{"formula": "Y₄AuAl₃", "sg": "P4/mmm, no. 123", "case": "neutral interstitial Y, 32-atom supercell, referenced to the pure elements", "xc": "r2SCAN", "remark": "doubtful", "defect formation enthalpy ΔHf [eV]": 2.52}
{"formula": "TaVGe", "sg": "P4/nmm, no. 129", "case": "neutral antisite Ge on the vanadium sublattice, 24-atom supercell, referenced to the pure elements", "xc": "BEEF-vdW", "remark": "doubtful: it includes the strain energy of another functional's geometry", "defect formation enthalpy ΔHf [eV]": 1.60}